Calculated properties

r2SCAN meta-GGA predicts that an H atom (neighbours Zn at 1.80 Å (which has 3 O), In at 1.87 Å (4 O); nearest O at 2.79 and 2.91 Å) at an O vacancy holding one H (charge 0; as H on metal; the missing O was bonded to 2 In and 1 Zn; nearest metals Zn at 1.9 Å, In at 2.2 Å, In at 2.2 Å, In at 3.2 Å and Zn at 3.2 Å) in reduced-density amorphous InGaZnO4 (ρ = 5.53 g cm⁻³) (remark: not checked against measurements; a learned potential made the glass; it may ionize in a larger cell; this form is never the stable one in HSE06) has an A_iso(¹H) of 41.4 MHz, a ¹H A-tensor principal value (smallest by absolute value) of 37.2 MHz, a ¹H hyperfine interaction along the principal axis of second-strongest coupling of 37.8 MHz and a ¹H hyperfine interaction along the principal axis of strongest coupling of 49.3 MHz.